Compound & Symmetry & System & Theory & Remark & Result \\
\hline
isolated neutral Ge–Lu atom pair & - & lowest electronic state found, relative to the separate atoms & scalar-relativistic LDA & not checked against measurements & interaction potential at an internuclear distance of 2.4 Å -2.992 eV \\
InGaZnO$_4$ (amorphous, low density, 4.75 g/cm³) & - & O atom (bonded to 2 In and 1 Ga; 2.84 Å from the defect) at an O vacancy holding one H (charge -1; as H on metal; the missing O was bonded to 2 In and 1 Zn; nearest metals Zn at 1.8 Å, In at 2.3 Å, In at 2.3 Å, Ga at 3.2 Å and Ga at 3.7 Å) & r²SCAN & such values missed their lab check; a learned potential made the glass; metals trap two of the electrons, and in HSE06 such forms are almost never as stable as charge +1 & C_Q(¹⁷O) 4.52 MHz; electric field gradient asymmetry parameter 0.11 \\
the reaction cyclo[CH(SiI)CHCHCHCH]* → cyclo[CH(Si)CHCHCHCH]* + I* on Si-terminated NiSi2(111) & - & - & harmonic transition-state theory on optB88-vdW//rev-vdW-DF2 & the same calculation in rev-vdW-DF2 missed its lab check on barriers & base-10 logarithm of the forward reaction rate constant in s⁻¹ at 200 °C 10.8; base-10 logarithm of the forward reaction rate constant in s⁻¹ at 300 °C 11.1; base-10 logarithm of the forward reaction rate constant in s⁻¹ at 400 °C 11.3; base-10 logarithm of the per-site reverse rate constant in s⁻¹ at 300 °C and unit coverages 10.7 \\
Al/Al(111), single adatom at an A-type step with alternating Al and Ge edge atoms & - & - & transition-state theory on RPBE with r2SCAN+rVV10's prefactor & the same calculation in r2SCAN+rVV10 missed its lab check on barriers; the adatom is metastable, as it's lower once it enters or rearranges the surface; the added element's arrangement is assumed; only a scale, as the barrier is under 3 kT & per-path rate constant for adatom hopping on the terrace at 25 °C 5.7e+11 s⁻¹; per-path rate constant for adatom hopping on the terrace at 100 °C 7.9e+11 s⁻¹; per-path rate constant for adatom hopping on the terrace at 250 °C 1.2e+12 s⁻¹; per-path rate constant for adatom hopping on the terrace at 400 °C 1.4e+12 s⁻¹ \\
amorphous In-Ga-Zn oxide (In:Ga:Zn = 3:1:2) & - & O atom (bonded to 3 In and 1 Zn; 3.12 Å from the defect) at interstitial H (charge -1; as a hydroxyl; nearest metals Zn at 2.3 Å, Ga at 2.4 Å, Zn at 2.7 Å, In at 2.8 Å and Ga at 2.8 Å) & r²SCAN & such values missed their lab check; a learned potential made the glass; it may ionize in a larger cell; metals trap two of the electrons, and in HSE06 such forms are almost never as stable as charge +1; includes a lasting rearrangement of the glass & C_Q(¹⁷O) 2.14 MHz; electric field gradient asymmetry parameter 0.66 \\
Sn-alloyed BaTiO$_3$ perovskite with 1 Sn on the Ti sublattice per 8 formula units & - & stress-free, space group R3m, pseudocubic axes a ≤ b ≤ c & LDA & the same calculation in r2SCAN+rVV10 missed its lab check; the cell is polar, so this may be a frozen ferroelectric's response & ω$_{soft}$ (E ∥ a) 147 1/cm; b-axis soft-mode frequency 147 1/cm; soft-mode frequency ω$_s$ in the c direction 147 1/cm; proportion of the ionic dielectric response along a arising from the soft phonon 0.22; fractional soft-mode contribution to ε$_{ion}$ along b 0.22; soft-mode share of the c-axis lattice permittivity 0.22 \\
O$_3$* decomposition to O$_2$* + O* over Ru(0001) in the presence of coadsorbed ethylcyclopentadienyl (EtCp) at 1.3 nm⁻² & - & 1.59 nm² cell & optB88-vdW//rev-vdW-DF2 & the same calculation in rev-vdW-DF2 missed its lab check on clean surfaces' barriers; no saddle, as the path falls straight to the products; a reactant or product has no intact minimum; further bonds break past the saddle & highest energy on the proposed pathway, relative to the vapour-phase reactant -3.74 eV \\
hexagonal gallium nitride & - & substitutional germanium on the nitrogen site, net spin 1 μB at charge 0 and 0 μB at charge -1 & HISS & from an extrapolated curve; such barriers missed their lab check, and real ones can be far lower & classical hole capture barrier at charge -1 from the configuration coordinate diagram 1.27 eV \\
β-Si$_3$N$_4$(0001) with 6.0 NH$_2$/nm² and 6.0 NH/nm² & - & band of the symmetric N-H stretch of weakly hydrogen-bonded NH2 bonded to Hf and Si (one mode per cell) at the reacting site after the step N-HfCl3* + NH3 → N-HfCl2(NH2)* + HCl (earlier: HfCl4 binds at N-H and loses Cl as HCl), 1.5 nm² cell & r2SCAN+rVV10 & such values missed their lab check in r2SCAN+rVV10; the product may have lower forms; rough for a hydrogen-bonded group & anharmonic wavenumber ν̃_anh (Morse approximation) 3325 1/cm \\
amorphous HfO$_2$ with 6.7×10¹⁴ OH/cm² & - & reaction O-[C4H12NSi]* + Hf(NEtMe)4 → O-Hf(NEtMe)3* + [C4H12NSi]NEtMe (Hf(NEtMe)4 = tetrakis(ethylmethylamido)hafnium) at a full inhibitor layer of bis(dimethylamino)dimethylsilane (bound by SiMe2(NMe2)2 + H* → SiC4H12N* + C2H7N; 1.7 per nm²), less one molecule per cell,, 1.19 nm² cell, gas at 10 Pa & transition-state theory on optB88-vdW//r2SCAN+rVV10 & not checked against measurements; crowded by its periodic images; from a constrained structure, not a true saddle; one patch of a glass that a learned potential made; with estimated vibrations & log10 of the net turnover frequency in s⁻¹ at 150 °C, neglecting competing reactions -7.9; log10 of the net turnover frequency in s⁻¹ at 250 °C, neglecting competing reactions -4.8; log10 of the net turnover frequency in s⁻¹ at 350 °C, neglecting competing reactions -4.7 \\
SiN(CH$_3$)$_2$* + H* → HN(CH$_3$)$_2$* + Si* on an Ni/Si-terminated NiSi(111) slab & - & - & harmonic transition-state theory on r2SCAN+rVV10//rev-vdW-DF2 & the same calculation in rev-vdW-DF2 missed its lab check on barriers; the saddle is only one stage's, and another may be higher; a much lower path may exist; DFT didn't follow the whole path & log10 of the forward rate constant in s⁻¹ at 200 °C, per site at unit coverages -8.0; log10 of the forward rate constant in s⁻¹ at 300 °C, per site at unit coverages -4.1; log10 of the forward rate constant in s⁻¹ at 400 °C, per site at unit coverages -1.4; base-10 logarithm of the per-site reverse rate constant in s⁻¹ at 300 °C and unit coverages -3.2 \\
interstitial H near the interface of amorphous ZrO2 on amorphous SiO2 & - & 4.6 Å into the amorphous ZrO2 from interface 1, bonded to 1 O at charge +1, bonded to 3 Zr at charge -1 & HISS & one site in one model; its depth differs with its charge; the same calculation in HSE06 missed its lab check & E$_t$ − E$_v$ (+1/-1), a-ZrO$_2$ 4.59 eV \\
Ni3ZnB2 & C2/m & r2SCAN structure, axes b < c < a & r2SCAN + Boltzmann transport with a constant relaxation time & this method missed its lab check on Hall coefficients for a constant mean free path & orientation-averaged normal Hall coefficient at 295 K (low field, negative for n-type conduction) 0.897 ×10⁻¹⁰ m³/C \\
germanium & Fd$\bar{3}$m & P_Ge at the perfect screw dislocation, Burgers vector 1/2⟨110⟩, line along ⟨110⟩, core structure: glide set, reconstructed with a double period, one defect per 16.1 Å of line & r²SCAN & this method missed its lab check in Si; the clean core has a lower form, which was corrected for & defect–dislocation binding energy at E$_F$ = E$_V$ + 0.05 eV, positive for attraction 0.19 eV; defect–dislocation binding energy at E$_F$ = E$_V$ + 0.15 eV, positive for attraction 0.19 eV \\
gas-phase dissociative ionization e⁻ + ZnEt(NCO) → ZnEt + NCO⁺ + 2 e⁻ & - & - & B2GP-PLYP-D3(BJ)//ωB97X-D3(BJ) & not checked against measurements & 0 K thermochemical threshold energy 16.37 eV \\
reaction Ru(chd)(CO)3(g) + 6 AlH3(N(CH3)3)(g) → RuAl6(s) + C6H6(g) + 6 N(CH3)3(g) + 3 CO(g) + 10 H2(g) & - & chd: 1,3-cyclohexadiene & ωB97M-V with measured sublimation enthalpies and rev-vdW-DF2's formation energy of the solid & this method missed its lab check & enthalpy of reaction at 298 K -0.10 eV \\
amorphous SiO2 with 4.1 OH per nm² & - & reaction O-H* + SiMe3(NC4H8) → O-SiMe2(NC4H8)* + CH4 (first ligand exchange), 1.45 nm² cell & RPBE//r2SCAN+rVV10 & not checked against measurements; one patch of a glass that a learned potential made; the reference surface relaxed to a lower form & E$_{ads}$ before reaction (negative = bound) -0.12 eV; energy change on going from the separated reactants to the separated products -1.22 eV; energy of reaction from isolated reactants to isolated products, at the best site identified -1.23 eV; E(adsorbed products) − E(separated reactants), before desorption -1.04 eV; energy of desorption of the gaseous product -0.17 eV \\
a-In–Ga–Zn–O with cation ratio In:Ga:Zn = 5:1:6 & - & O atom (bonded to 1 In and 3 Zn at 1.97 to 2.19 Å), defect-free, quenched sample 2 & LAK on r2SCAN geometries & such values missed their lab check; a learned potential made the glass & C_Q(¹⁷O) 2.63 MHz \\
decomposition of adsorbed CH$_2$NH to adsorbed CH$_2$ and adsorbed NH on Al/Ir-terminated IrAl(110) & - & - & rev-vdW-DF2 & not checked against measurements & energy change of the surface reaction, each species adsorbed on its own 0.13 eV \\
the gas-phase ion-pair formation e⁻ + ZnMe(Me-amd) → ZnMe⁺ + Me-amd⁻ + e⁻ & - & Me-amd: N,N'-dimethylacetamidinato & ωB97M-V//ωB97X-D3(BJ) & not checked against measurements & 0 K thermochemical threshold energy 9.23 eV \\
antiparallel HfSe$_2$ homobilayer with the stacking sequence AbC CbA & - & under a vertical pressure of 8 GPa, sites lettered from the bottom, anions in capitals & rev-vdW-DF2 & not checked against measurements; sensitive to the choice of valence shells & energy (enthalpy) change on going from AbC AcB to this stacking 350.33 meV per unit cell; interlayer gap Δz between the interfacial atomic planes 3.043 Å \\
CFCl$_2$ → CCl$_2$ + F (gas phase) & - & - & PBE0-D3(BJ)//ωB97X-D3(BJ) & not checked against measurements & ΔE$_{diss}$(0 K) 4.34 eV \\
bilayer-stepped 4H-SiC(0001), otherwise H-saturated & - & reaction SiCl3CH3(g) → SiCl2CH3* + Cl* (dissociative adsorption) at two neighbouring atoms of a step's edge (bare C and bare C), 2.62 nm² cell & HSE06-D3(BJ)//r2SCAN+rVV10 & r2SCAN+rVV10 missed its lab check on barriers; a spin crossing wasn't calculated; the saddle may be that of another motion & E$_a$ (relative to the adsorbed state) 1.24 eV; energy of the transition state above the separated reactants 0.67 eV; barrier for the reverse reaction 2.22 eV; overall activation energy, largest rise from any state to a later one 1.27 eV \\
TiCu$_3$ & Pmmn & r2SCAN structure, axes a < c < b & HSE & - & ρ₀λ product along a (constant mean free path approximation) 15.7 ×10⁻¹⁶ Ω m²; ρλ along the b axis at constant λ 7.53 ×10⁻¹⁶ Ω m²; c-axis ρ₀λ figure of merit in the constant-mean-free-path approximation 15.7 ×10⁻¹⁶ Ω m²; resistivity-mean free path product ρλ in the constant-λ approximation (from the orientationally averaged conductivity) 11.5 ×10⁻¹⁶ Ω m² \\
(CH3)2AlCl adsorbed on unterminated W(110) & - & coverage 0.88 per nm², reacted: split into AlC2H6 (on W) and Cl (on W), 1 Al-Cl bond opened & vdW-DF2 & the same calculation in r2SCAN+rVV10 missed its lab check; counts from the monomer, though the vapour can be largely dimers; other products may be lower & ΔE$_{ads}$, reactive, from the gas phase (exothermic < 0) -1.29 eV \\
H/Si(001)-(2×1) & - & reaction Si2H6(g) + H* → SiH3* + SiH4(g) (exchange with a surface group; the molecule's Si atom gives one of its own H atoms to the leaving group, and takes the surface's) at a surface Si atom, 2.36 nm² cell & HSE06-D3(BJ)//r2SCAN+rVV10 & not checked against measurements & E$_{ads}$ before reaction (negative = bound) -0.53 eV; energy change on going from the separated reactants to the separated products -0.39 eV; E(adsorbed products) − E(separated reactants), before desorption -0.59 eV; energy of desorption of the gaseous product 0.20 eV \\
zinc blende Ge$_{0.5}$Si$_{0.5}$ & - & interstitial tungsten, ordered model, neutral, 1e20 defects/cm³ & HSE06 (partly with r2SCAN force constants) + T-matrix and Boltzmann transport & the same calculation in r2SCAN missed its lab check; from a small supercell, whose images affect the defect strongly; the real, disordered material conducts heat much less well & loss of lattice thermal conductivity (LTC) at 300 K 74 %; thermal resistivity increment ΔW (300 K) 22 m K/kW \\
an isolated pair of neutral Ge and Os atoms & - & lowest electronic state found, classical scattering by the repulsive part of the potential, Os striking Ge at rest, by laboratory energy & scalar-relativistic r2SCAN & not checked against measurements & −(1/N)(dE/dx)_n at E = 362 eV 664 eV Å²; −(1/N)(dE/dx)_n at E = 1086 eV 1290 eV Å²; −(1/N)(dE/dx)_n at E = 3619 eV 2440 eV Å²; −(1/N)(dE/dx)_n at E = 10857 eV 4130 eV Å² \\
TiSi2 & Fddd & O trapped at a vacancy of Si, O next to 1 Si and 2 Ti, including the vacancy's formation, O taken from H2O with release of H2, removed Si referred to the pure element & RPBE on rescaled r2SCAN geometries & not checked against measurements & dissolution energy neglecting zero-point vibrations 2.27 eV; ZPE-corrected solution energy (ZPE from r2SCAN) 2.06 eV \\
clean RuAl(110) & - & intact adsorbed BF3, coverage 1.00 per nm² & r2SCAN on r2SCAN+rVV10 geometries & - & work function with the adsorbate present 5.05 eV \\
gas-phase ion-pair formation e⁻ + ZnCl2(py) → ZnCl2⁻ + pyridine⁺ + e⁻ & - & py: pyridine & PBE0-D3(BJ)//ωB97X-D3(BJ) & not checked against measurements & 0 K thermochemical threshold energy 8.91 eV \\
[In(C$_2$H$_8$N$_2$)$_2$(H$_2$O)$_2$]³⁺ in aqueous solution & - & octahedral, singlet, ligand bound by 4 amine N; ligand, in any protonation state: ethylenediamine & B3LYP-D4/C-PCM with 12 explicit outer waters & - & average In–N(amino) bond distance 2.266 Å; mean indium–oxygen distance for inner-sphere water ligands 2.268 Å; number of H-bonds donated to outer-shell waters 11; number of H-bonds accepted from outer-shell waters 2 \\